compound & symmetry & method & result \\
\hline
C$_2$H$_{13}$NO$_{12}$Se$_2$U & P-1, #2 & r2SCAN+rVV10 & average N Bader charge -1.14 e; average H Bader charge 0.39 e; average U Bader charge 3.11 e; average C Bader charge 0.15 e; average O Bader charge -1.11 e; average Se Bader charge 2.99 e \\
KAs$_2$F$_7$ & P2$_1$/c, #14 & r2SCAN+rVV10 & average K Bader charge 0.91 e; average As Bader charge 2.08 e; average F Bader charge -0.72 e \\
Pt$_5$Sc$_2$Si$_3$ & Cmc2$_1$, #36 & r2SCAN & average Sc Bader charge 1.69 e; average Pt Bader charge -1.32 e; average Si Bader charge 1.08 e \\
SrMg2Ga & Cmcm & r2SCAN & average Sr Bader charge 1.26 e; average Mg Bader charge 0.85 e; average Ga Bader charge -2.95 e \\
O3-VNaS$_2$ & - & r2SCAN & average Na Bader charge 0.86 e; average V Bader charge 1.56 e; average S Bader charge -1.21 e \\
InZn$_4$Sr$_5$ & P4/mmm, #123 & r2SCAN & average Sr Bader charge 1.24 e; average Zn Bader charge -1.23 e; average In Bader charge -1.30 e \\
Ru2TeSe3 & Pm & r2SCAN+rVV10 & average Ru Bader charge 0.34 e; average Te Bader charge 0.12 e; average Se Bader charge -0.27 e \\
lanthanum orthophosphate (LaPO$_4$) & Cmcm, #63 & r2SCAN & average La Bader charge 2.32 e; average P Bader charge 3.87 e; average O Bader charge -1.55 e \\
Ga$_4$Co$_3$Y$_2$ & Fmmm, #69 & r2SCAN & average Y Bader charge 1.59 e; average Co Bader charge -0.51 e; average Ga Bader charge -0.41 e \\
CaPbGeBr6 & P-31c & r2SCAN+rVV10 & average Ca Bader charge 1.56 e; average Pb Bader charge 1.24 e; average Ge Bader charge 1.03 e; average Br Bader charge -0.64 e \\
AlPt$_5$Cr$_2$ & Pbam, #55 & r2SCAN & average Cr Bader charge 1.11 e; average Pt Bader charge -0.88 e; average Al Bader charge 2.15 e \\
Al$_3$Cr$_4$Y$_2$C$_3$ & C2/c, #15 & r2SCAN & average Y Bader charge 1.65 e; average Cr Bader charge 0.77 e; average Al Bader charge -0.46 e; average C Bader charge -1.67 e \\
GaPd$_3$Li & Cmcm, #63 & r2SCAN & average Li Bader charge 0.85 e; average Pd Bader charge -0.46 e; average Ga Bader charge 0.54 e \\
InFeBa$_2$O$_5$ & Cmc2$_1$, #36 & r2SCAN+U & average Ba Bader charge 1.56 e; average Fe Bader charge 1.74 e; average In Bader charge 1.83 e; average O Bader charge -1.34 e \\
Y4CuBi & No. 11 & r2SCAN & average Y Bader charge 1.13 e; average Cu Bader charge -2.51 e; average Bi Bader charge -2.00 e \\
Sr2Pd3ZnSb4 & P-4m2 & r2SCAN & average Sr Bader charge 1.44 e; average Pd Bader charge -0.70 e; average Zn Bader charge 0.25 e; average Sb Bader charge -0.25 e \\